DFT results

compound	symmetry	case	method	remark	result
VTiS$_{3}$Se	P3m1	-	HSE06+D3(BJ)	-	magnetic moment 0.2 μB/atom
Ti2PtAl3	R-3m	-	GGA-PBEsol	without LO-TO splitting	highest zone-center phonon 543 cm-1
CrC$_{4}$	Pnnm	constrained to the CrB$_{4}$ lattice	optB88-vdW	-	calculated band gap 0.0 eV
Ba2LaRuO6	R-3, No. 148	+1% [0001] uniaxial strain	mBJ	not the ground state	magnetic moment 0.3 μB/atom
Ag$_{5}$Pt	Cmmm	-	GGA-PBEsol	without LO-TO splitting	highest zone-center phonon 184 cm-1
Nb$_{5}$W$_{3}$	P4/mmm	-	r²SCAN+SOC	-	density of states within about 0.2 eV of the Fermi level 0.860 states/eV per atom
LiCa$_{2}$AsO	P4/mmm	-	GGA-PBEsol	-	elastic constant C13 30.68 GPa; elastic constant C33 118.8 GPa; elastic constant C44 54.13 GPa; Poisson's ratio (Hill average) 0.183; longitudinal speed of sound in a polycrystal 6.437 km/s; transverse speed of sound in a polycrystal 4.011 km/s
SiSSe	C2/m	-	HSE06+D3	without LO-TO splitting	highest zone-center phonon 590 cm-1